First-principles data

At the DD-r²SCAN level, Sn substituting for Zn in zincblende SeZn [#216] (net spin moment: 1 μB for charge +1, 0 μB for charge 0) (remark: from an extrapolated curve; such barriers missed their lab check, and real ones can be far lower) shows a classical electron trapping barrier from configuration-coordinate potential energy curves, defect charge +1 before capture of 0.30 eV. At the harmonic transition-state theory on optB88-vdW//rev-vdW-DF2 level, the reaction Pt(CH3)2(cod)* + O* → Pt(cyclo[CH2CH2CHCHCH2CHCHCH])(CH3)2* + OH* on Pt(111) (cod: 1,5-cyclooctadiene) (remark: the same calculation in rev-vdW-DF2 missed its lab check on barriers; an adsorbate's ring lies on the surface, and has nearly left its metal) shows a log10 of the reverse rate constant in s⁻¹ at 300 °C, per site at unit coverages of 1.7. At the r²SCAN+rVV10 level, P21/c Hf₀.₅Zr₀.₅O₂ co-doped with 3.12% La on the cation sublattice and 1.56% H on the anion sublattice (zero external stress, random alloy modelled by one Zr₁₆Hf₁₅LaO₆₃H SQS) shows a monoclinic angle β of 98.9 deg and a cell volume normalized per cation site of 34.94 Å^3. According to r²SCAN+rVV10, a C atom (in C10H10LaO3; bonded to H, 2 C and La; C-C 1.41 to 1.42 Å, C-La 2.83 Å; one of 5 alike) of the adsorbed product of the step O-La(C5H5)2* + O3 → O-La(C5H5)(C5H5O3)* (earlier: LaCp3 binds at O-H and loses Cp as CpH) on (101)-oriented α-cristobalite SiO₂ with a single-silanol surface concentration of 4.9 × 10¹⁴ cm⁻² (coverage 0.61 × 10¹⁴ cm⁻²) (remark: the product may have lower forms) has a C-H bond distance of 1.08 Å and a height above the topmost non-hydrogen atom of the adsorbate-free surface of 2.2 Å. At the HISS level, H_i defect in amorphous In-Ga-Sn oxide, cation ratio In:Ga:Sn = 4:1:1 (simulation cell of 155 atoms, sample ID 5) (remark: a learned potential made the glass; the activation energy is too high, to judge by measurements on In-Ga-Zn oxides) shows a migration energy for long-range transport measured from the global-minimum site, charge state +1 of 1.42 eV. According to r²SCAN+rVV10, h-BN-like Al₀.₇₅Sc₀.₂₅N with 6.25% Hf and 2.08% compensating vacancies on the cation sublattice, constrained to be planar (lattice-matched in plane to wurtzite (0001), biaxially strained by -1%, one SQS supercell (Al₃₂Sc₁₂Hf₃N₄₈)) has an effective coordination number of Al of 3.4, a mean bond length at Al sites of 1.839 Å, an effective coordination number of Sc of 4.2, a mean bond length at Sc sites of 2.036 Å, an effective coordination number of Hf of 4.4 and a mean bond length at Hf sites of 2.026 Å. At the r²SCAN+rVV10 level, a substrate-free GeO₂ film (tetragonal rutile, P42/mnm) with (110) orientation and 4 layers of cations (2×1 slab model with a 36 Å² cross section, 2 NH₃ added to each of its two faces) (remark: not checked against measurements) shows a mean metal–ligand bond distance ⟨d⟩ in metal layer 1 numbered from the surface and averaged over the two faces of 1.898 Å and a mean metal–ligand bond distance ⟨d⟩ in metal layer 2 numbered from the surface and averaged over the two faces of 1.887 Å. At the r²SCAN+rVV10 level, PtSSe (Se-Pt-S from the top) on PtSe₂ halfway between AbC AcB and AbC BaC stacking (anion positions in capital letters, lowest plane first, strained to remove the lattice mismatch) (remark: not checked against measurements) shows a relative stacking energy (AbC AcB set to zero) of 20.63 meV per unit cell, an interlayer gap Δz between the interfacial atomic planes of 3.037 Å and an electrostatic potential jump from the vacuum below to the vacuum above of 539.8 mV.